Calculated properties

formula, symmetry, case, functional, remark, result
theta-alumina, -, "Hf_Al-v_Al complex, minimum-energy configuration at every charge state", DD-r²SCAN, the spin is unsure; the supercell may bias an open shell's anisotropy; not checked against measurements, slope of the formation energy with tensile biaxial strain in the (001) plane (charge 0) -147 meV/%; slope of the formation energy with tensile strain under uniaxial stress along [100] (charge 0) -202 meV/%
α-quartz SiO2, P3221, "Hf on Si's site next to N on O's site, in its lowest form at each charge", DFT-HSE06, the supercell may bias an open shell's anisotropy; depends on the cell's size; not checked against measurements, "slope of the formation energy with tensile biaxial strain in the (001) plane (charge +2, Fermi level at the valence band top) -34 meV/%; slope of the formation energy with tensile strain under uniaxial stress along [100] (charge +2, Fermi level at the valence band top, minimum over orientations) -95 meV/%; slope of the formation energy with tensile strain under uniaxial stress along [100] (charge +2, Fermi level at the valence band top, maximum over orientations) 82 meV/%"